Computed values

Task: estimate the HSE06 on HSE06+D3(BJ) geometries result for a Hf atom (bonded to 6 O at 1.96 to 2.34 Å; 2.2 Å into the amorphous HfO2 from the interface) in a stack of a-HfO$_2$/1L-WS$_2$ heterostructure (remark: one small model of the interface).
Answer: intrinsic-atomic-orbital (IAO) charge of Hf (ground state) 1.56 e

Q: What does r2SCAN with semicore states give for a Ga atom (bonded to 4 O at 1.82 to 1.87 Å) in amorphous indium gallium zinc oxide with an atomic ratio of In:Ga:Zn = 2:1:1 (defect-free, quenched sample 4) (remark: such values missed their lab check; a learned potential made the glass)?
A: The quadrupole coupling C_Q of ⁷¹Ga is 11.0 MHz.

Q: What does PBE0-D3(BJ)/SMD//B3LYP-D4 with no outer waters and a literature proton hydration energy give for the dissociation of [VO$_2$(H$_3$PO$_4$)(H$_2$O)$_3$]⁺ into [VO$_2$(H$_2$PO$_4$)(H$_2$O)$_3$] and H⁺ in aqueous solution (ligand, in any protonation state: phosphate) (remark: the same calculation in ωB97M-V/SMD missed its lab check; the method's mean absolute error on like measurements is 4.1 log units)?
A: The pKa at 25 °C is -3.4.

Q: What does transition-state theory on HSE06-D3(BJ)//r2SCAN+rVV10 give for the reaction Si-H* + AlMe3 → Si-AlMe2* + CH4 (ligand exchange on a hydrogen-ended surface) on Si(100)-(2×1), with one H on each dimer atom (1.18 nm² cell) (remark: not checked against measurements)?
A: The log10 of the rate constant of crossing the barrier in s⁻¹ (from the adsorbed state, 300 °C) is 4.2 and the log10 of the rate constant of crossing the barrier in s⁻¹ (from the adsorbed state, 400 °C) is 5.4.

Task: estimate the DFT (LDA) result for tetragonal (P42/nmc) Hf$_{0.5}$Zr$_{0.5}$O$_2$:Sr with Sr at a cation-site fraction of 6.25% and compensating V_O at an O-site fraction of 3.12% (clamped to the polar phase's (001) plane at -2% biaxial strain, in its own lowest orientation, one quasi-random Hf15Zr15Sr2O62 cell) (remark: not checked against measurements; the tetragonal cell is distorted, and is tetragonal only on average).
Answer: mean optical permittivity 5.23

Task: estimate the r2SCAN+rVV10 result for a free-standing Hf$_{0.5}$Zr$_{0.5}$O$_2$ slab (parent phase: polar orthorhombic Pca21, orientation: (011), cation layers: 7) (polar axis c, Hf and Zr in alternate planes, bare) (remark: not checked against measurements; it may have no barrier to the lower form; only metastable).
Answer: mean bond length of O bound to 2 cations (at the polarization's positive face) 2.01 Å, mean Bader charge of O bound to 2 cations (at the polarization's positive face) -1.28 e, mean bond length of O bound to 3 cations (at the polarization's positive face) 2.14 Å and mean Bader charge of O bound to 3 cations (at the polarization's positive face) -1.32 e

Task: estimate the ωB97M-V//ωB97X-D3(BJ) result for the gas-phase dissociation GaMe2(NCO) → GaMe(NCO) + CH3 (remark: not checked against measurements).
Answer: bond dissociation energy at 0 K 3.23 eV

Task: estimate the DFT (r2SCAN) result for an In atom (neighbours O at 2.07, 2.10, 2.10, 2.24 and 2.33 Å; nearest metal Zn at 3.06 Å; 4.61 Å from the defect) at an O vacancy (charge +1; the missing O was bonded to 2 Ga and 1 Zn; nearest metals Ga at 1.6 Å, Zn at 1.8 Å, Ga at 2.0 Å, Ga at 3.3 Å and Ga at 3.4 Å) in amorphous indium gallium zinc oxide with an atomic ratio of In:Ga:Zn = 1:1:4 (remark: a learned potential made the glass; it may ionize in a larger cell; this form is never the stable one in HSE06).
Answer: net s spin on the atom (in its PAW sphere) 0.011 electrons, net p spin on the atom (in its PAW sphere) 0.004 electrons and net d spin on the atom (in its PAW sphere) 0.000 electrons

Task: estimate the transition-state theory on PBEsol with r2SCAN+rVV10's prefactor result for an isolated O adatom on graphene (remark: the same calculation in r2SCAN+rVV10 missed its lab check on barriers).
Answer: rate per path of hopping in the easiest direction (25 °C) 0.052 s⁻¹, rate per path of hopping in the easiest direction (100 °C) 52 s⁻¹, rate per path of hopping in the easiest direction (250 °C) 140000 s⁻¹ and rate per path of hopping in the easiest direction (400 °C) 1.1e+07 s⁻¹

Q: What does DFT (r2SCAN) give for a Ga atom (bonded to 4 O; to 5 O without the defect; 2.35 Å from the defect) at interstitial H (charge +1; as a hydroxyl; nearest metals Ga at 2.3 Å, Ga at 2.3 Å, Ga at 2.5 Å, Ga at 2.9 Å and In at 3.2 Å) in amorphous In-Ga oxide (In:Ga = 1:1) (remark: such values missed their lab check; a learned potential made the glass)?
A: The quadrupole coupling C_Q of ⁷¹Ga is -13.5 MHz and the field-gradient asymmetry η is 0.68.

Task: estimate the HSE06 ΔSCF on r2SCAN geometries result for a Zn atom (neighbours O at 1.92, 1.93 and 2.02 Å; H at 1.87 Å; nearest metal Ga at 2.93 Å; 1.87 Å from the defect) at an O vacancy holding one H (charge +1; as H on metal; the missing O was bonded to 2 In and 2 Zn; nearest metals Zn at 1.9 Å, In at 2.0 Å, In at 2.4 Å, Zn at 2.5 Å and Zn at 3.8 Å) in InGaZnO$_4$ in the amorphous phase (remark: not checked against measurements; a learned potential made the glass; without the cell's charged background, about 0.2 eV higher per unit of positive charge).
Answer: core-level Zn 2p binding-energy shift (relative to its element's mean in the defect-free film) 0.18 eV

Q: What does r2SCAN+rVV10 give for an O vacancy near the interface of amorphous HfO2 on monolayer WSe2 (3.5 Å into the amorphous HfO2 from interface 2, at a site bonded to 4 Hf, Fermi level at the VBM of monolayer WSe2, against O2 molecules) (remark: one site in one model; not converged with the cell's size; not checked against measurements)?
A: The formation energy (charge +1) is 4.92 eV.